Computed values

formula	symmetry	theory	result
Ca18HfSn11O42	P1	DFT-r2SCAN	K_0 147 GPa
RbHf7Nb2N10	R-3m	DFT-r2SCAN	volume per atom 12.2 Å^3/atom
LaPd3Se4	Pm-3n	DFT-HSE06	calculated band gap E_g 0.00 eV
Al₂Cd₂LiNaF₁₂	P312	r2SCAN+rVV10	signed distance to the hull of all other phases (positive above) 41 meV/atom